Simulation summary

Compound; Theory; Band offset VBM(first layer) − VBM(second layer) [eV]; Calculated energy gap of the first layer [eV]; Calculated energy gap of the second layer [eV]
LaAl0.75In0.25O3/Sr0.5Ca0.5Hf0.5Ti0.5O3 interface grown on GdScO3(001); a dielectric-dependent hybrid + SOC; 0.252; 6.245; 4.823